Simulation summary

Task: estimate the CCSD(T)//ωB97X-D3(BJ) result for the gas-phase dissociative electron attachment e⁻ + MnF → Mn + F⁻ (remark: not checked against measurements).
Answer: thermodynamic energy threshold E_thr at 0 K 1.27 eV

Task: estimate the transition-state theory on ωB97M-V//r²SCAN+rVV10 result for the reaction O-[C6H15Si]* + MoO2Cl2 → O-MoOCl2(O[C6H15Si])* at a full inhibitor layer of butyl(dimethylamino)dimethylsilane (bound by SiMe2(nBu)(NMe2) + H* → SiC6H15* + C2H7N; 2.1 per nm²) on amorphous SiO2 with 4.1 OH/nm² (1.45 nm² cell, gas at 10 Pa) (remark: not checked against measurements; one patch of a glass that a learned potential made; the slab has a lower form; with estimated vibrations).
Answer: log10 of the surface reaction rate constant relative to the adsorbed state, k in s⁻¹, T = 400 °C -1.7